Sb2Se3 (C2/m) | r2SCAN+rVV10 | average phonon frequency of the Sb atoms: 99 1/cm | average phonon frequency of the Se atoms: 121 1/cm
NiSO4 (Cmcm) | r2SCAN+U | average phonon frequency of the Ni atoms: 210 1/cm | average phonon frequency of the S atoms: 695 1/cm | average phonon frequency of the O atoms: 538 1/cm
double perovskite In2MnNiO6 | r2SCAN+U | average phonon frequency of the Ni atoms: 237 1/cm | average phonon frequency of the Mn atoms: 346 1/cm | average phonon frequency of the In atoms: 159 1/cm | average phonon frequency of the O atoms: 441 1/cm
thallium thulium selenide (TlTmSe2) (R-3m) | r2SCAN+rVV10 | average phonon frequency of the Tl atoms: 44 1/cm | average phonon frequency of the Tm atoms: 101 1/cm | average phonon frequency of the Se atoms: 134 1/cm
monoclinic ScOF (P21/c) | DFT-r2SCAN | average phonon frequency of the Sc atoms: 298 1/cm | average phonon frequency of the O atoms: 465 1/cm | average phonon frequency of the F atoms: 284 1/cm
Li2PdGa (F-43m) | DFT-r2SCAN | average phonon frequency of the Li atoms: 347 1/cm | average phonon frequency of the Pd atoms: 105 1/cm | average phonon frequency of the Ga atoms: 135 1/cm
silver zinc gallium telluride (AgZn2GaTe4) (I-42m) | r2SCAN+rVV10 | average phonon frequency of the Ag atoms: 86 1/cm | average phonon frequency of the Zn atoms: 135 1/cm | average phonon frequency of the Ga atoms: 165 1/cm | average phonon frequency of the Te atoms: 116 1/cm
sodium dysprosium chloride (Na3DyCl6) (P21/c) | r2SCAN+rVV10 | average phonon frequency of the Na atoms: 139 1/cm | average phonon frequency of the Dy atoms: 109 1/cm | average phonon frequency of the Cl atoms: 151 1/cm
pekovite (SrSi2B2O8) | DFT-r2SCAN | average phonon frequency of the Sr atoms: 133 1/cm | average phonon frequency of the Si atoms: 610 1/cm | average phonon frequency of the B atoms: 832 1/cm | average phonon frequency of the O atoms: 557 1/cm
SnFeLaSrO6 (Pc) | r2SCAN+U | average phonon frequency of the Sr atoms: 140 1/cm | average phonon frequency of the La atoms: 126 1/cm | average phonon frequency of the Fe atoms: 248 1/cm | average phonon frequency of the Sn atoms: 221 1/cm | average phonon frequency of the O atoms: 390 1/cm
monoclinic Cu2SiS3 (Cc) | DFT-r2SCAN | average phonon frequency of the Cu atoms: 120 1/cm | average phonon frequency of the Si atoms: 356 1/cm | average phonon frequency of the S atoms: 284 1/cm
stannite-type SnMnCu2Se4 | DFT-r2SCAN | average phonon frequency of the Cu atoms: 114 1/cm | average phonon frequency of the Mn atoms: 157 1/cm | average phonon frequency of the Sn atoms: 135 1/cm | average phonon frequency of the Se atoms: 150 1/cm
nickel manganese fluoride (NiMnF6) (R-3) | r2SCAN+U | average phonon frequency of the Ni atoms: 230 1/cm | average phonon frequency of the Mn atoms: 388 1/cm | average phonon frequency of the F atoms: 333 1/cm
tetragonal ZnF2 | DFT-r2SCAN | average phonon frequency of the Zn atoms: 190 1/cm | average phonon frequency of the F atoms: 289 1/cm
melilite-type MnBa2Ge2O7 | r2SCAN+U | average phonon frequency of the Ba atoms: 97 1/cm | average phonon frequency of the Mn atoms: 201 1/cm | average phonon frequency of the Ge atoms: 292 1/cm | average phonon frequency of the O atoms: 421 1/cm
barium nickel oxide (Ba3NiO4) (R-3) | r2SCAN+U | average phonon frequency of the Ba atoms: 99 1/cm | average phonon frequency of the Ni atoms: 207 1/cm | average phonon frequency of the O atoms: 298 1/cm